Simulation summary

- TMSCl adsorbed on the clean Co(0001) surface, molecular adsorbate, areal density 1.19 nm⁻²: rev-vdW-DF2 (remark: at best metastable, as a reacted form is lower in r2SCAN+rVV10) shortest adsorbate–surface Cl–Co distance 2.53 Å